Simulation summary

Cl₆CrMo (No. 43) was studied in HSE06+D3, where its maximum on-site magnetic moment equals 2.80 μ_B, its magnetization equals 0.38 T and its energy of the lowest non-ferromagnetic order relative to the ferromagnetic state equals 1 meV per magnetic atom. Within DFT (r2SCAN), F₆Na₂Th (No. 147) is found to have a volume of 13.3 Å³ per atom.